ZrTe, neutral Zr-on-Te antisite defect (Zr_Te) in a sheet, 36-atom supercell
functional: HSE12s
remark: doubtful
ionization energy: 3.78 eV

Ag2CdP2S6, sheet
functional: r²SCAN
ionization energy: 6.34 eV

(10-11)-oriented KSnF3 surface (space group #148), 16.0 Å thin film
functional: HISS
ionization energy: 6.05 eV

(11-20)-oriented Cs2LiIrBr6 surface (space group #164), 11.2 Å thin film
functional: HISS
ionization energy: 6.67 eV